Calculated properties

According to r2SCAN molecular dynamics, the recoil ejection of SiCl from the surface of H-terminated Si(100)-(2×1) (initially one H per dimer atom) with 1.7 H atoms per nm² replaced by Cl (10.16 eV of recoil energy imparted along the outward normal to the entire SiCl moiety, attached via 3 Si–Si bonds with its Si lying 1.95 Å beneath the topmost atom, 1.18 nm² simulation cell, 0 K, single run) has a kinetic energy of SiCl along the surface normal at t = 115.71 fs of 0.77 eV and a kinetic energy of SiCl along the surface normal at t = 150.91 fs of 0.50 eV.